With DFT (r2SCAN), we obtain for MgPt₂Be₂ (P4/mbm, #127) a compression modulus of 168 GPa.
With DFT (r2SCAN), we obtain for Cs₄PbGe₃ (P-43n, #218) a theoretical density of 4.60 g/cm³, an E_compound − E_competing phases of 7 meV atom⁻¹ and an E_coh of 2.48 eV/atom.
Calculations on Ir₂SnP₂Te (Pc, #7) with hybrid DFT (HSE06) yield a magnetic moment of 0.00 μB per atom.
With DFT (r2SCAN), we obtain for the (110) surface of Tl3VSe4 (I-43m) an ionisation energy of 5.35 eV.